First-principles data

r2SCAN gives Mn₂CoGaN in C2/m a mean Bader charge (Mn) of 0.80 e, a mean Bader charge (Co) of 0.30 e, a mean Bader charge (Ga) of -0.35 e and a mean Bader charge (N) of -1.54 e.
r2SCAN+rVV10 predicts that SrGeSe₂ in Pmc2₁ has an electron mass (along b) of 0.26 m_e, an electron mass (along a) of 0.43 m_e and an electron mass (along c) of 0.46 m_e.
r2SCAN+rVV10 predicts that Ba₂SiTe₅ in Cm has a volume of 38.5 Å³ per atom.
r2SCAN predicts that Sc₂Rh₃In in P4/mmm has a permittivity at 633 nm (ε1) of -2.1 and a permittivity at 633 nm (ε2) of 14.
r2SCAN gives TaNbPd2B2 in Amm2 an elastic constant (C44) of 166 GPa, an elastic constant (C55) of 154 GPa and an elastic constant (C66) of 204 GPa.
r2SCAN predicts that FeCo₂SnN in P4/mmm has a magnetisation of 0.22 T and a spin polarisation at Fermi level of 21 %.
r2SCAN gives SrNi₅Sn₂ in Immm a mean Bader charge (Sr) of 1.33 e, a mean Bader charge (Ni) of -0.31 e and a mean Bader charge (Sn) of 0.11 e.
r2SCAN predicts that mu-Ta₇Fe₆ has a formation energy of -0.09 eV per atom.